1. Ba$_{4}$Cu$_{3}$O$_{6}$Se [#229], neutral $\mathrm{O_{i}}$, 28-atom supercell, elemental reference states: HSE (remark: doubtful: it includes the strain energy of another functional's geometry) formation energy E$_{f}$ -0.5 eV
2. MgSnP (magnesium tin phosphide) [#129]: SevenNet-0 (machine-learned potential) bulk modulus 30 GPa
3. NaMgAsO$_{4}$ [#82], $\mathrm{Mo_{As}}$, 1/5 substitution: r2SCAN+rVV10 net spin magnetic moment per cell 1 Bohr magnetons
4. CoSI [C2/m], sheet, 1 layer: GW (G0W0 from PBEsol) calculated min. direct gap 1.429 eV